When the reaction N-H* + RuO4 → N-RuO3(OH)* on β-Si3N4(0001) with 6.0 Si-H and 6.0 NH per nm² (1.50 nm² cell, gas at 10 Pa) is calculated with transition-state theory on optB88-vdW//r2SCAN+rVV10 (remark: r2SCAN+rVV10 missed its lab check on sticking probabilities; an electron probably moves on adsorption; the product can fall back, so it assumes a further step that takes 1 s; with estimated vibrations), the log10 of the net turnover frequency in s⁻¹ at 150 °C, neglecting competing reactions is -22.8, the log10 of the net turnover frequency in s⁻¹ at 250 °C, neglecting competing reactions is -20.7, the log10 of the net turnover frequency in s⁻¹ at 350 °C, neglecting competing reactions is -19.2 and the log10 of the net turnover frequency in s⁻¹ at 450 °C, neglecting competing reactions is -18.2. When the reaction [C6H17N2Si]* + HfCp(OMe)3 → OMe* + [C6H17N2Si]Hf(C5H5)(OMe)2* (HfCp(OMe)3 = (cyclopentadienyl)trimethoxohafnium) at a full inhibitor layer of bis(dimethylamino)dimethylsilane (bound by SiMe2(NMe2)2 → SiC6H17N2* + ½ H2; 1.9 per nm²) on Ru (0001), bare (at a gas pressure of 10 Pa, in a 1.57 nm² simulation cell) is calculated with transition-state theory on optB88-vdW//r2SCAN+rVV10 (remark: not checked against measurements; from a constrained structure, not a true saddle; the final products' energy is unknown; with estimated vibrations), the log10 of the net turnover frequency in s⁻¹ at 150 °C, neglecting competing reactions is -28.0, the log10 of the net turnover frequency in s⁻¹ at 250 °C, neglecting competing reactions is -23.9 and the log10 of the net turnover frequency in s⁻¹ at 350 °C, neglecting competing reactions is -21.0. We ran transition-state theory on ωB97M-V//r2SCAN+rVV10 on the reaction O-H* + Hf(NO3)4 → O-Hf(NO3)3* + HNO3 on amorphous Ta$_2$O$_5$ surface with an OH density of 4.7 nm⁻² (at a gas pressure of 10 Pa, in a 1.27 nm² simulation cell) (remark: r2SCAN+rVV10 missed its lab check on sticking probabilities; one patch of a glass that a learned potential made; the saddle may be that of another motion; the slab has a lower form) and found that its log10 of the net turnover frequency in s⁻¹ at 150 °C, neglecting competing reactions is -3.1, its log10 of the net turnover frequency in s⁻¹ at 250 °C, neglecting competing reactions is 0.1, its log10 of the net turnover frequency in s⁻¹ at 350 °C, neglecting competing reactions is 2.3 and its log10 of the net turnover frequency in s⁻¹ at 450 °C, neglecting competing reactions is 3.6. When the reaction C3H7Si* → C3H7* + Si* at a full inhibitor layer of trichloro(propyl)silane (bound by Si(nPr)Cl3 → SiC3H7* + 3 Cl*; 1.3 per nm²) on W (110), bare (surface cell area 1.48 nm²) is calculated with transition-state theory on rev-vdW-DF2//r2SCAN+rVV10 (remark: r2SCAN+rVV10 missed its lab check on layers' densities and losses; the product can fall back, so it assumes a further step that takes 1 s; the products may lie far above their lowest places), the log10 of the net turnover frequency in s⁻¹ at 150 °C, neglecting competing reactions is -14.3, the log10 of the net turnover frequency in s⁻¹ at 250 °C, neglecting competing reactions is -11.5, the log10 of the net turnover frequency in s⁻¹ at 350 °C, neglecting competing reactions is -9.7 and the log10 of the net turnover frequency in s⁻¹ at 450 °C, neglecting competing reactions is -8.3.